At the PET-OMAD-S (machine-learned potential) level, Zr5CuSn3 (space group No. 193) (-1% uniaxial deformation along [11-20]) shows a strain energy per atom of 1.093 meV per atom and a σ_uniaxial (tensile > 0) of -1.723 GPa.

At the DFT-PBE level, ordered K0.5Rb0.5MnF3 (space group No. 225) (+2.25% isotropic strain within the (001) plane) shows a theoretical Eg of 2.5 eV.

At the DFT-PBEsol level, GePbCSn (space group No. 156) (-1.5% isotropic strain within the (0001) plane) shows a volume per atom of 23 Å³ per atom.

At the DFT-PBE level, Ag3Cu3Sn2 (space group No. 6) shows a shortest Sn–X distance (X in the first shell) of 2.786 Å and a longest Sn–neighbour distance in the first coordination sphere of 3.091 Å.

According to DFT-r2SCAN, β-NaHSO4 (shear strain of +3.6% between the [100] and [010] directions) has a me* of 0.55 m₀.

At the DFT-PBEsol level, HfTi3O8 (space group Cm) shows a volume per atom of 12 Å³ per atom.

According to PET-OMat-S (machine-learned potential), ZrTiGe2Si2 (space group C2) (+2% biaxial strain in the (001) plane) has a strain energy per atom of 9.020 meV per atom and a mean in-plane stress (negative in compression) of 4.220 GPa.

At the PET-OMat-S (machine-learned potential) level, Ni2Sn (space group No. 194) (remark: without LO-TO splitting) shows a highest optical phonon frequency at Γ of 252 cm^-1.

According to DFT-PBE, InAl3O6 (space group R3) has a theoretical Eg^dir of 3.599 eV.

According to DFT-PBEsol, a 2D sheet of ordered ReSe1.5S0.5 (under an in-plane biaxial strain of +0.75%) has a strain energy per atom of 1.542 meV per atom and an average in-plane stress σ2D (+ tensile, − compressive) of 1.259 N/m.

According to MACE-MPA-0 (machine-learned potential), Sc5InN6 (space group No. 65) has a ΔHf of -1.6 eV/atom.

At the DFT-PBE level, LaSbFe2O6 (space group No. 146) shows a volume per atom of 12 Å³ per atom.

At the CHGNet 0.3.0 (machine-learned potential) level, GaAl4As4Sb (space group R3m) (-2.4% biaxial strain in the (0001) plane) shows a volume per atom of 24 Å³ per atom.

At the DFT (LDA) level, Y2O2Se (space group No. 139) shows a volume per atom of 17 Å³ per atom.

According to DFT-r2SCAN, HfNbNO3 (space group No. 4) has a theoretical Eg^dir of 2.947 eV.

At the DFT-PBE level, SiO2 (space group No. 141) (remark: doubtful) shows an E − E(P21) of 239.3 meV per atom.